DFT results

PBE0-D3(BJ)/SMD//B3LYP-D4 gives acid hydrolysis of the Ge–N bond by aqueous H3O⁺ in the GeF3-NHGe(OH)3 cluster model of an oxidized germanium nitride surface (3 further explicit waters, etchant at 1 mol/L, associative path) (remark: this method missed its lab check; in ωB97M-V/SMD it lies below a neighboring minimum, so is no barrier from that side; probably too high, as the hydronium must stay beside the bond) a first transition-state free energy referenced to the reactants at infinite separation (germanium–oxygen bond formation, 25 °C) of 26.9 kJ mol⁻¹ and a G(TS3, H transfer) − G(isolated reactants) at 25 °C of -4.6 kJ mol⁻¹. ωB97M-V/C-PCM//B3LYP-D4 gives Si-Si oxidation in the SiH2(SiH3)-SiH3 silicon cluster model by H2O2(aq) (4 further explicit waters, etchant at 1 mol/L, multistep oxidation) (remark: this method missed its lab check; in ωB97M-V/SMD it lies below a neighboring minimum, so is no barrier from that side) a ΔG(separated reactants → TS1) for Si-O formation with 2 H transfers at 25 °C of 102.0 kJ mol⁻¹.